[RPBE] trivalent Si center back-bonded to two Si atoms and one O atom near the Si(001)/SiO2 interface, 1.2 Å into the Si from interface 1, total charge 0, reaction: Si-H + H2O → Si-OH + H2 (remark: one path at one site in one model; the products have a lower arrangement; not checked against measurements): relative energy of the final state (zero = neutral passivated site alone + H2O gas) = 0.37 eV